First-principles data

Compound; Case; Method; Remark; Transition-state destabilisation relative to the clean surface, both energies referenced to the gas (positive = less stable) [eV]
HCOOH* → COOH* + H*, Ru(10-15), 1.2 chd nm⁻² precoverage; 1.69 nm² cell, chd: 1,3-cyclohexadiene; rev-vdW-DF2; "this method missed its lab check on clean surfaces' barriers; the clean surface was searched harder than the layer; the saddle is mainly another motion than the bond's breaking; the clean surface's cell may differ in width; the clean surface's value is doubtful"; 0.15
HCOOH* decomposition into HCO* and OH* on the Ir(111) surface carrying 3.1 acac groups per nm²; 1.61 nm² cell, acac: acetylacetonate; RPBE//rev-vdW-DF2; "the layer has a lower arrangement that the search missed; counts from the reactant's rearranged layer; the top may be too high, as its layer is in a higher form than the reactant's; the search may have missed a lower arrangement of the layer; it binds differently on the clean surface; the clean surface's cell may differ in width"; 1.37
Rh(CH2CHCH2)3* dissociation into Rh(CH2CHCH2)2* and CH2CHCH2* on O-precovered Rh(211) (7.9 O/nm²); slab area 1.78 × 10⁻¹⁴ cm² per cell; rev-vdW-DF2; "this method missed its lab check on clean surfaces' barriers; it binds differently on the clean surface; the clean surface's value is doubtful"; 2.46